Calculated properties

With SevenNet-0 (machine-learned potential), we obtain for the (010) surface of GeSiO4 [Cmmm] (9.3 Å film) a surface energy per unit area of 1.02 J m-2.

With rigid-ion Morse (force field), we obtain for the Mg1 O2 Zn1 (001) surface [I4₁/amd] (10.6 Å film) a surface energy per unit area of 1.06 J m-2.

Calculations on the B2 Co1 Fe2 Ni1 (110) surface [Fmm2] (5.4 Å film) with DFT (PBE) yield a surface energy per unit area of 2.40 J m-2.

With DFT (PBEsol), we obtain for the Cd1 Pb1 Te2 (112̄0) surface [R3̄m] (6.6 Å film) a surface energy per unit area of 0.44 J m-2.

Calculations on the trigonal SrGe₂ (112̄0) surface (10.5 Å film) with DFT (PBE) yield a surface energy per unit area of 0.57 J m-2.

With DFT (PBEsol), we obtain for the As1 Ga1 In1 P1 (112̄0) surface [R3m] (4.1 Å film) (remark: doubtful: it includes the strain energy of another functional's geometry) a surface energy per unit area of 0.57 J m-2.

With RPBE+D3, we obtain for the Au1 Ga1 Li1 (110) surface [F4̄3m] (6.4 Å film) (remark: doubtful: it includes the strain energy of another functional's geometry) a surface energy per unit area of 0.97 J m-2.

With DFT-LDA, we obtain for the 2H-AlP (101̄0) surface (13.5 Å film) (remark: doubtful: it includes the strain energy of another functional's geometry) a surface energy per unit area of 0.95 J m-2.

Calculations on the (111) surface of L12 AlFe3 [Pm-3m] (4.2 Å film) with DFT (PBE) (remark: doubtful: it includes the strain energy of another functional's geometry) yield a surface energy per unit area of 2.02 J m-2.

With WC, we obtain for the Ru (0001) surface (17.0 Å film) (remark: doubtful: it includes the strain energy of another functional's geometry) a surface energy per unit area of 3.01 J m-2.

Measurements on Co (Fm-3m) find a mean surface energy of 1.95 J/m² (solid-vapour, near melting point). Calculations on the Co (110) surface [Fm3̄m] (6.1 Å film) with DFT (PBEsol) yield a surface energy per unit area of 2.90 J m-2.

Calculations on the Al2 As2 Ga3 P3 (112̄0) surface [R3m] (7.8 Å film) with DFT-LDA yield a surface energy per unit area of 0.92 J m-2.

With MEAM (force field), we obtain for the Al3 Co1 (111) surface [Pm3̄m] (8.7 Å film) a surface energy per unit area of 1.15 J m-2.

Calculations on the Ge2 Pb1 Sn1 (112̄0) surface [P3m1] (6.7 Å film) with PET-OMAD-S (machine-learned potential) yield a surface energy per unit area of 0.61 J m-2.

Calculations on the (010) surface of TiCuAl4 [Amm2] (7.9 Å film) with EAM (force field) yield a surface energy per unit area of 1.12 J m-2.

With MACE-MPA-0 (machine-learned potential), we obtain for the (001) surface of ZnSnO3 [C2/m] (12.0 Å film) a surface energy per unit area of 0.61 J m-2.

Calculations on the K2 O2 Pd1 (010) surface [Immm] (5.3 Å film) with r2SCAN meta-GGA (remark: doubtful: it includes the strain energy of another functional's geometry) yield a surface energy per unit area of 0.57 J m-2.

With PBE+D3(BJ), we obtain for the Mg3 O4 Zn1 (110) surface [P4/mmm] (10.7 Å film) (remark: doubtful: it includes the strain energy of another functional's geometry) a surface energy per unit area of 1.41 J m-2.

Calculations on the Mg1 Pb2 Se1 Te2 (110) surface [I4mm] (12.6 Å film) with PET-OMat-S (machine-learned potential) yield a surface energy per unit area of 0.10 J m-2.

With PET-OMAD-S (machine-learned potential), we obtain for the C1 N1 Nb1 Ti1 (112̄0) surface [P3m1] (5.9 Å film) a surface energy per unit area of 2.47 J m-2.

With rev-vdW-DF2, we obtain for the B1 ZrN (001) surface (9.1 Å film) a surface energy per unit area of 1.80 J m-2.

Calculations on the (010) surface of InGaAlSb3 [Cm] (6.6 Å film) with PBE+D3 (remark: doubtful: it includes the strain energy of another functional's geometry) yield a surface energy per unit area of 0.61 J m-2.

With DFT (PBEsol), we obtain for the (110) surface of MnPdNiAl [P4mm] (8.3 Å film) (remark: doubtful: it includes the strain energy of another functional's geometry) a surface energy per unit area of 1.67 J m-2.

Calculations on the B2 Fe1 Ni1 (010) surface [Pmn2₁] (5.1 Å film) with DFT (PBEsol) (remark: doubtful) yield a surface energy per unit area of 2.80 J m-2.